A surface Hf atom (bonded to 6 O, and to O of the adsorbate; 1.0 Å below the adsorbate-free surface's top heavy atom) beside the adsorbed product of the step O-H* + O-MoO2Cl* → (O)2MoO2* + HCl (earlier: MoO2Cl2 binds at O-H and loses Cl as HCl) on HfO2(001) (monoclinic, hydroxylated, bridging OH at 7.6 nm⁻²) (at a coverage of 0.95/nm²) was studied in r2SCAN+rVV10 (remark: the product may have lower forms), where its shortest Hf–O bond length equals 1.97 Å, its longest Hf-O bond distance equals 2.29 Å and its surface–adsorbate Hf–O bond length equals 2.17 Å.